Simulation summary

Formula; System; Functional; Remark; Threshold H ion energy for any lasting displacement damage [eV]; Threshold He ion energy for any lasting displacement damage [eV]; Threshold B ion energy for any lasting displacement damage [eV]; Threshold F ion energy for any lasting displacement damage [eV]; Threshold Ar ion energy for any lasting displacement damage [eV]; Threshold As ion energy for any lasting displacement damage [eV]
Si3N4; N PKA, β-Si3N4, site on a C_3 axis, CN = 3 (Si), 182-atom cell, T = 0 K, initial velocity ≈3° off [-1010], 50° from a PKA→neighbor bond, impact parameter b = 1.3 Å to Si at 1.1 Å along the path; r2SCAN molecular dynamics; "not checked against measurements; the damage lies in a narrow window, as a stronger kick left none; from the kinematics of one head-on collision with a free atom"; 54.7; 19.8; 13.9; 14.0; 17.8; 25.8